monoclinic Sr5Ti2N6 [C2/c, #15]
functional: HSE
lattice contribution to the thermal conductivity at 300 K, maximum over all directions (Boltzmann transport, HSE06): 1.95 W/m-K

monoclinic Te2O5 [C2/c, #15]
functional: HSE
lattice contribution to the thermal conductivity at 300 K, maximum over all directions (Boltzmann transport, HSE06): 8.96 W/m-K

rhombohedral Al3VO7 [R3m, #160], temperature: 300
functional: HSE
lattice contribution to the thermal conductivity at 300 K, maximum over all directions (Boltzmann transport, HSE06): 9.62 W/m-K
mean lattice contribution to the thermal conductivity at 300 K with all elements monoisotopic (Boltzmann equation, HSE06): 9.55 W/m-K
fractional four-phonon scattering rate Γ4/Γ_tot of heat-carrying phonons at 300 K from the HSE06 Boltzmann transport equation (BTE): 17.5 %
Λ50 at 300 K (phonon BTE, HSE06): 34.7 nm
lattice thermal conductivity κa at 300 K (Boltzmann transport, HSE06 hybrid functional): 9.51 W/m-K
lattice contribution to the thermal conductivity along b at 300 K (Boltzmann transport, HSE06 hybrid functional): 9.51 W/m-K

corundum-type Mg4Ta2O9 [P-3c1], temperature: 300
functional: HSE
lattice contribution to the thermal conductivity at 300 K, maximum over all directions (Boltzmann transport, HSE06): 8.01 W/m-K
mean lattice contribution to the thermal conductivity at 300 K with all elements monoisotopic (Boltzmann equation, HSE06): 7.33 W/m-K
fractional four-phonon scattering rate Γ4/Γ_tot of heat-carrying phonons at 300 K from the HSE06 Boltzmann transport equation (BTE): 4.4 %
Λ50 at 300 K (phonon BTE, HSE06): 58.5 nm
lattice thermal conductivity κa at 300 K (Boltzmann transport, HSE06 hybrid functional): 6.92 W/m-K
lattice contribution to the thermal conductivity along b at 300 K (Boltzmann transport, HSE06 hybrid functional): 6.92 W/m-K

TaBO4 [I41/amd], temperature: 300
functional: HSE
lattice contribution to the thermal conductivity at 300 K, maximum over all directions (Boltzmann transport, HSE06): 55.76 W/m-K
mean lattice contribution to the thermal conductivity at 300 K with all elements monoisotopic (Boltzmann equation, HSE06): 48.61 W/m-K
fractional four-phonon scattering rate Γ4/Γ_tot of heat-carrying phonons at 300 K from the HSE06 Boltzmann transport equation (BTE): 2.4 %
Λ50 at 300 K (phonon BTE, HSE06): 196.0 nm
lattice thermal conductivity κa at 300 K (Boltzmann transport, HSE06 hybrid functional): 44.77 W/m-K
lattice contribution to the thermal conductivity along b at 300 K (Boltzmann transport, HSE06 hybrid functional): 44.77 W/m-K

tetragonal ZnSnN2 [P-4m2, #115], temperature: 300
functional: HSE
lattice contribution to the thermal conductivity at 300 K, maximum over all directions (Boltzmann transport, HSE06): 65.64 W/m-K
mean lattice contribution to the thermal conductivity at 300 K with all elements monoisotopic (Boltzmann equation, HSE06): 73.52 W/m-K
fractional four-phonon scattering rate Γ4/Γ_tot of heat-carrying phonons at 300 K from the HSE06 Boltzmann transport equation (BTE): 4.9 %
Λ50 at 300 K (phonon BTE, HSE06): 144.3 nm
lattice thermal conductivity κa at 300 K (Boltzmann transport, HSE06 hybrid functional): 65.64 W/m-K
lattice contribution to the thermal conductivity along b at 300 K (Boltzmann transport, HSE06 hybrid functional): 65.64 W/m-K

rhombohedral LaAlO3, temperature: 300
functional: HSE
lattice contribution to the thermal conductivity at 300 K, maximum over all directions (Boltzmann transport, HSE06): 10.33 W/m-K
mean lattice contribution to the thermal conductivity at 300 K with all elements monoisotopic (Boltzmann equation, HSE06): 8.88 W/m-K
fractional four-phonon scattering rate Γ4/Γ_tot of heat-carrying phonons at 300 K from the HSE06 Boltzmann transport equation (BTE): 11.0 %
Λ50 at 300 K (phonon BTE, HSE06): 3.8 nm
lattice thermal conductivity κa at 300 K (Boltzmann transport, HSE06 hybrid functional): 8.15 W/m-K
lattice contribution to the thermal conductivity along b at 300 K (Boltzmann transport, HSE06 hybrid functional): 8.15 W/m-K
experimental value: thermal conductivity = 0.32 W/(cm K) (single crystal, substrate at superconducting YBCO bolometer operating temperature)

rhombohedral WBO3 [R-3c, #167], temperature: 300, grain: 20
functional: HSE
remark: without scattering by spins
lattice contribution to the thermal conductivity at 300 K, maximum over all directions (Boltzmann transport, HSE06): 28.73 W/m-K
mean lattice contribution to the thermal conductivity at 300 K with all elements monoisotopic (Boltzmann equation, HSE06): 29.11 W/m-K
lattice thermal conductivity κa at 300 K (Boltzmann transport, HSE06 hybrid functional): 28.73 W/m-K
lattice contribution to the thermal conductivity along b at 300 K (Boltzmann transport, HSE06 hybrid functional): 28.73 W/m-K
lattice thermal conductivity along the c axis at 300 K (BTE, HSE06): 28.29 W/m-K

monoclinic Ca5P8 [C2/m, #12]
functional: HSE
lattice contribution to the thermal conductivity at 300 K, maximum over all directions (Boltzmann transport, HSE06): 5.35 W/m-K

trigonal Mg3Zn5O8 [P3m1, #156], temperature: 300
functional: HSE
lattice contribution to the thermal conductivity at 300 K, maximum over all directions (Boltzmann transport, HSE06): 40.40 W/m-K
mean lattice contribution to the thermal conductivity at 300 K with all elements monoisotopic (Boltzmann equation, HSE06): 35.13 W/m-K
fractional four-phonon scattering rate Γ4/Γ_tot of heat-carrying phonons at 300 K from the HSE06 Boltzmann transport equation (BTE): 6.3 %
Λ50 at 300 K (phonon BTE, HSE06): 74.4 nm
lattice thermal conductivity κa at 300 K (Boltzmann transport, HSE06 hybrid functional): 40.40 W/m-K
lattice contribution to the thermal conductivity along b at 300 K (Boltzmann transport, HSE06 hybrid functional): 40.40 W/m-K

TbCuS2 [P21/c]
functional: HSE
lattice contribution to the thermal conductivity at 300 K, maximum over all directions (Boltzmann transport, HSE06): 2.15 W/m-K

stannite CuZn2GaSe4 [I-42m], temperature: 300
functional: HSE
lattice contribution to the thermal conductivity at 300 K, maximum over all directions (Boltzmann transport, HSE06): 9.23 W/m-K
mean lattice contribution to the thermal conductivity at 300 K with all elements monoisotopic (Boltzmann equation, HSE06): 8.61 W/m-K
fractional four-phonon scattering rate Γ4/Γ_tot of heat-carrying phonons at 300 K from the HSE06 Boltzmann transport equation (BTE): 12.9 %
Λ50 at 300 K (phonon BTE, HSE06): 133.1 nm
lattice thermal conductivity κa at 300 K (Boltzmann transport, HSE06 hybrid functional): 8.10 W/m-K
lattice contribution to the thermal conductivity along b at 300 K (Boltzmann transport, HSE06 hybrid functional): 8.10 W/m-K